Simulation summary

Formula, Space group, Case, Method, Remark, Result
ordered Na₀.₇₅Li₀.₂₅TiIrSn, P4̄3m, -, DFT-LDA, doubtful, hole effective mass (harmonic mean over directions) 0.741 m₀
(101̄1) Ge₅Si surface, P6̄2m, "hydrogen-terminated film, 8.8 Å thick", rev-vdW-DF2, -, CBM depth below vacuum 3.42 eV
ordered Cd₀.₈Zn₀.₂Se₀.₆S₀.₂Te₀.₂, C2, -, DFT (PBEsol), -, hole effective mass (harmonic mean over directions) 0.155 m₀; mixing energy relative to Cd₄ZnS₄Te and Cd₄ZnSe₄Te in the Imm2 structure 1.937 meV per atom
ZnCu₂Sc₂, P4/mbm, -, r2SCAN meta-GGA, -, formation energy from the elements -0.27 eV per atom
(101̄1) Sn₄AuNi₂ surface, R3̄m, 7.2 Å slab, r²SCAN+rVV10, -, surface energy 1.02 J/m²
(010) Pt₆Mg₅Ca surface, Cmmm, 6.4 Å slab, HSE06 hybrid DFT, -, E_vac − EF 4.18 eV
Ba2AuCu3As4, P-4m2, "neutral As vacancy (site 2 of 3), 40-atom cell, from the pure elements", r2SCAN meta-GGA, -, formation enthalpy 0.83 eV
Ga₃Co₂Ca, Cmcm, -, r2SCAN meta-GGA, -, unit cell dimension a 9.717 Å; b lattice parameter 7.602 Å; lattice constant c 5.208 Å